Calculated properties

Compound	Symmetry	Functional	Result
Na2Mn(AsO4)(CO3)	P21/m, no. 11	r2SCAN+U	mean spins with what they induce (Mn) 4 μB
CuMgSi2O6	C2/c, no. 15	r2SCAN+U	mean spins with what they induce (Cu) 1 μB
EuNi2Sb2	I4/mmm	r2SCAN+U	mean spins with what they induce (Eu) 7.07 μB
VWO4	P-1, no. 2	r2SCAN+U	mean spins with what they induce (V) 2 μB; mean spins with what they induce (W) 1 μB
gadolinium tantalate	I41/a, no. 88	r2SCAN	mean spins with what they induce (Gd) 7 μB
Ni6AuZnN2	Fm-3m, no. 225	r2SCAN	mean spins with what they induce (Ni) 0.06 μB
MnHf(AsO4)2	I-4m2	r2SCAN+U	mean spins with what they induce (Mn) 5 μB
CuV2(NH3)2O6	P2/c, no. 13	r2SCAN+U	mean spins with what they induce (Cu) 1 μB